Simulation summary

B3LYP-D4/C-PCM with no outer waters predicts that [TaO(C2H4NO2)2(OH)(H2O)] in water (distorted pentagonal bipyramidal, singlet, ligand bound by 2 amine N and 2 carboxyl O; ligand, in any protonation state: glycinate) has a length of the O–H bond to the most positive H atom of 0.971 Å, a zero-point energy of 479.5 kJ mol⁻¹ and a CN_Ta of 7. DFT-PBEsol predicts that the band of the Mo-Cl stretch of Cl bonded to Mo (mixed with the skeletal bend at Hf bonded to seven O; 2 modes per cell) at the reacting site after the step O-H* + MoO2Cl2 → O-MoO2Cl* + HCl on hydroxylated m-HfO2(-111) surface (OH coverage: 2.3 nm⁻² terminal, 2.3 nm⁻² bridging) (slab model with a cell area of 1.3 nm²) (remark: such values missed their lab check in r2SCAN+rVV10; the product may have lower forms; less sure, as it couples to atoms that were held) has an intensity-weighted band center in the harmonic approximation of 414 cm-1. RPBE + transition-state theory with r²SCAN vibrations predicts that the Ni adatom on Si-terminated fluorite NiSi2(311) (ideal bulk truncation, energetically most favorable termination) (remark: the same calculation in r2SCAN missed its lab check on pure metals' adatoms; its lowest form is Ni on Si's site plus Si adatom; a lower path may exist; a lower form of the defect may exist; this ideal face wouldn't be stable in equilibrium) has a log10 of the defect diffusion coefficient along [0-11] in cm²/s at 300 °C of -8.6. harmonic transition-state theory on RPBE//rev-vdW-DF2 predicts that loss of one H from SiH3OC(CH3)(CHC(CH3)(O))* to form SiH2OC(CH3)(CHC(CH3)(O))* and H* on platinum (111) (remark: it probably has a faster way to split; the saddle is mainly another motion than the bond's breaking) has a log10 k_b (s⁻¹ per site, unit coverages) at 300 °C of -1.6 and a log10 of the reaction probability per incident gas molecule at 300 °C of -12.2. r²SCAN-D4/SMD//B3LYP-D4 gives aqueous acid attack by H3O⁺ on cluster-modeled SiO2 (SiF3-OSi(OH)3) with hydrolytic Si-O bond rupture (3 additional explicit waters, etchant concentration 1 mol/L, associative mechanism, alternative to the lowest-energy path located) (remark: this method missed its lab check; probably too high, as the hydronium must stay beside the bond) a ΔG‡ at 25 °C (maximum rise in G from the reactants or any prior minimum) of 71.8 kJ mol⁻¹. LAK ΔSCF on r²SCAN geometries gives an Al atom (bonded to 7 Ti at 2.73 to 2.89 Å and 2 Hf at 2.76 to 3.02 Å; in the electrode's outer plane) in a stack of non-crystalline HfO2 confined between the (001) faces of two Ti3AlC electrodes (remark: atoms' shifts narrowly missed their lab check; one small model of the interface; the stack's own moments are left out) a Fermi-level-referenced Al 2p binding energy (calibrated with one measured line) of 71.64 eV. r²SCAN+rVV10 predicts that the reaction C=C + HF → C(F)-CH of one molecule with one C=C bond in hydrogenated amorphous carbon (a-C:H, 36 at.% H, C96H54 cell) (at one 1.37 Å bond picked for a low product, with the attacked C bonded to 1 H and 2 C, and the double bond's other C to 3 C at angles of 108° and 127° to the bond, before the molecule comes) (remark: the glass is a bond-switching model) has a QTAIM charge of the attacked C center of -0.10 e and a Bader charge of the double bond's other C of 0.04 e. DFT-r2SCAN predicts that a freestanding (001) thin film (t = 0.64 nm) of TiSi2 (Fddd) (thickness of 3 atomic layers, top surface covered by an ordered layer of adsorbed nitrogen at 5.1 atoms nm⁻², lattice parameters ordered a < b < c) (remark: not checked against measurements) has an adsorption energy per N atom relative to ½ N2 (negative = bound, no ZPE) of -1.65 eV. r²SCAN+rVV10 predicts that a wurtzite-phase Al0.67Sc0.33N(0001) layer between two platinum (111) contacts held at the same potential (12 cation layers thick, ordered alloy with minority cations in zigzag chains, fcc Pt strained to match the film, abrupt interfaces, single domain) (remark: not checked against measurements) has an E_z in the film (+z along the out-of-plane polarization) of 1.2 MV/cm. B2GP-PLYP-D3(BJ)//ωB97X-D3(BJ) gives the electron-induced loss of a singly charged chlorine cation from gas-phase CrCl3 leaving neutral CrCl2 and 2 free electrons (remark: not checked against measurements) a thermochemical threshold at 0 K of 15.75 eV. r²SCAN+rVV10 predicts that wurtzite AlN with 4.17% Nd on the cation sublattice (fully relaxed, single Al46Nd2N48 SQS, single domain) (remark: not checked against measurements) has a C11 of 375 GPa, a C12 of 138 GPa, a C13 of 109 GPa, a C33 of 360 GPa and a C44 of 110 GPa. rev-vdW-DF2 predicts that CH3I* on Al/Sc-terminated Al3Sc(111) (remark: this method missed its lab check on binding energies) has a G_ads (harmonic), 10 Pa, 200 °C of 0.33 eV, a G_ads (harmonic), 10 Pa, 300 °C of 0.54 eV and a G_ads (harmonic), 10 Pa, 400 °C of 0.76 eV. DFT-HSE06 predicts that interstitial H near the interface of fully strained Si0.75Ge0.25 on Si(001) (6.8 Å from interface 1 into the Si, q = +1: bonded to 2 Si, q = -1: bonded to 1 Si) (remark: one site in one model; this method missed its lab check) has an isotropic Si-29 hyperfine coupling constant of the atom with the largest spin density, charge state 0 of -109.1 MHz. B2GP-PLYP-D3(BJ)//ωB97X-D3(BJ) predicts that the gas-phase dissociative electron attachment e⁻ + Ni(acac)2 → Ni(acac) + acac⁻ (acac: acetylacetonato) (remark: not checked against measurements; a ground state's spin is unsure) has a thermochemical threshold at 0 K of 0.44 eV. B2GP-PLYP-D3(BJ)//ωB97X-D3(BJ) predicts that the reaction XeF4(g) → XeF3(g) + F(g) (remark: not checked against measurements) has an energy required to break the bond at T = 0 K of 2.33 eV. ωB97M-V//ωB97X-D3(BJ) gives the gas-phase dissociation AlMe2(nBu)⁻ → AlMe2⁻ + nBu (remark: not checked against measurements; the ion is at best metastable) an energy of dissociation at 0 K of 2.38 eV. ωB97X-D3(BJ) gives the gas-phase transition state leading from CuCl and H2 to the oxidative-addition product CuH2Cl (triplet PES) a breaking-bond distance r(H–H) of 1.30 Å, a Mayer BO (H-H, breaking) of 0.12, a Cu-H distance (shorter forming bond) of 1.53 Å, a Cu-H Mayer bond order (shorter forming bond) of 0.82, a Cu-H distance (longer forming bond) of 1.93 Å and a Cu-H Mayer bond order (longer forming bond) of 0.31. r²SCAN on HSE06 geometries gives the Ti–vacancy complex (Ti(Si)–V(Si)) in 4H-SiC (4H polytype, charge -2, spin 1, on the hexagonal site of Si and the quasi-cubic site of Si, about Cs symmetry, nucleus: C with 3 Si at 1.83 Å, with the most spin, mean of 2 alike) a Voronoi atomic spin population ρ of 0.534 electrons. r²SCAN+rVV10 gives the reaction Si-O + H2O → Si-OH + H-O of one molecule with one Si-O bond in amorphous Zn2SiO4 (at one 1.66 Å bond picked as typical, with the attacked Si bonded to 4 O, and the leaving O to 2 Si and 1 Zn at angles of 120° and 121° to the bond, in the product) (remark: a learned potential made the glass; other bonds change too) a QTAIM charge of the attacked Si center of 3.23 e, a Bader charge q(O) of the leaving atom of -1.46 e, a Bader effective charge of the O atom originating from the molecule of -1.49 e and an AIM charge on the hydrogen atom being transferred of 0.66 e. r²SCAN+rVV10 gives RuCp2 adsorbed on a free monolayer of h-BN (molecular adsorbate, areal density 0.74 nm⁻²) an adsorption-induced deformation energy of the surface of 0.00 eV, a ΔE_def of the adsorbate of 0.00 eV, an adsorbate-surface interaction energy E_int at the adsorbed geometry of -0.45 eV and a nonlocal dispersion contribution to the adsorption energy of -0.33 eV. ωB97M(2)//ωB97M-V gives the gas-phase reaction Ta(NEt)Et3 → Ta(NEt)HEt2 + C2H4 (remark: not checked against measurements; the saddle lies below the separated products) a one-step enthalpy of the transition state relative to the reactants at 298 K of 110.2 kJ mol⁻¹. optB88-vdW//rev-vdW-DF2 gives the (1 1 0) surface of NbAl3 (I4/mmm) (outer planes as cut: Al2/AlNb/Al2/AlNb at depths of 0.0/1.4/2.7/4.1 Å, axes: 3.8 × 3.8 × 8.6 Å) (remark: not checked against measurements) a workfunction of 4.1 eV. transition-state theory on rev-vdW-DF2//r²SCAN+rVV10 predicts that the reaction N-H* + TaCl5 → N-TaCl4* + HCl on amorphous Si3N4 with 4.3 NH2 and 4.3 NH per nm² (1.16 nm² cell, gas at 10 Pa) (remark: not checked against measurements; its edge-sharing tetrahedra may be unusually reactive; one patch of a glass that a learned potential made; the adsorbed by-product has given its proton to another atom; the slab has a lower form) has an Arrhenius activation energy for product desorption into the gas phase at 250 °C of 0.67 eV and a log10 k_des (k_des in s⁻¹) for the gaseous product at 250 °C of 9.7. DD-PBE0 on HSE06 geometries predicts that the N–N complex (N(O)–N(O)) in α-Al2O3 (R-3c) (charge -1, spin 1/2, about C1 symmetry, nucleus: Al with 2 N at 1.84 to 1.99 Å and 4 O at 1.87 to 2.09 Å, 1.99 Å from the atom with the most spin) (remark: the sign means little, as η is near 1) has a ²⁷Al quadrupolar coupling constant of -9.60 MHz. HSE06 on r²SCAN geometries predicts that cubic In2O3 (space group Ia-3) in which H replaces 2.08% of the O atoms (9.5×10²⁰ cm⁻³) (non-SOC calculation, ordered array of neutral impurities, host at its undoped r2SCAN lattice constants) (remark: this method missed its lab check) has an optical band gap widening of the undoped host with the same number of electrons in the rigid-band model of 1.213 eV, an optical mass m_opt of the unperturbed host bands filled to the same electron concentration of 0.375 m_e and an unscreened plasma energy of the undoped host in the rigid-band approximation at the same electron concentration of 1.87 eV. r²SCAN+rVV10 predicts that the reconstructed clean β-Ga2O3(010) surface after replacement of 0.7 O atoms per nm² with 2 Br each (in-plane supercell area: 1.37 nm2) (remark: a rebuilt layer, which a real surface needn't reach) has a valence band edge of the top half of the slab, referenced to the vacuum level of -6.75 eV and a CBM of the slab's upper half vs. vacuum of -4.58 eV. DFT-HSE06 gives an O vacancy with added Se near the interface of amorphous SiO2 on amorphous InGaZnO4 (model 2) (0.5 Å into the amorphous InGaZnO4 from interface 1) (remark: one site in one model; includes a wider rearrangement of the stack; not checked against measurements) a dissociation energy for release of a free Se atom, defect charge q = +1 in both initial and final states of 2.98 eV and a dissociation energy for release of a free Se atom, defect charge q = 0 in both initial and final states of 4.33 eV. rev-vdW-DF2 predicts that the band of the Si-O stretch of OH bonded to Hf and Si (mixed with the motion of the slab's own bonds; one mode per cell) at the reacting site before the step Hf-O-H* + HfCl4 → Hf-O-HfCl3* + HCl (earlier: HfCl4 binds at O-H and loses Cl as HCl, then H2O replaces the grafted group's Cl with OH, releasing HCl (three times)) on Q³ α-cristobalite SiO2(101) surface (4.9 SiOH nm⁻²) (slab model with a cell area of 1.6 nm²) (remark: such values missed their lab check in r2SCAN+rVV10) has a vibrational frequency in the harmonic approximation of 835 cm-1. r²SCAN-D4//ωB97X-D3(BJ) gives the gas-phase dissociative ionization e⁻ + InCl2(NEtMe) → InCl2 + NEtMe⁺ (rearranged) + 2 e⁻ (remark: not checked against measurements) a thermochemical threshold at 0 K of 7.46 eV. ωB97M-V//ωB97X-D3(BJ) predicts that the dissociative attachment process e + BiCl3 → Cl + BiCl2⁻ in the gas phase (remark: not checked against measurements) has a thermochemical threshold at 0 K of 0.66 eV. DD-RSH-CAM gives La incorporated on the In sublattice (La(In)) in bixbyite In2O3 (24d Wyckoff site with 6 oxygen neighbors, average site–O distance 2.19 Å) (remark: less sure for a partly filled d or f shell; a charge may not be stable; the carriers may be the host's own; the host's gap may be too wide) a (+/2+) charge transition level above the VBM of 1.18 eV and a (+/2+) charge transition level below the CBM of 2.49 eV. DFT-PBEsol gives the asymmetric 48.6° grain boundary (2 -5 0)/(-14 -1 8) (Σ87) in fcc Ir (remark: not checked against measurements) a grain boundary energy of 2.18 J/m².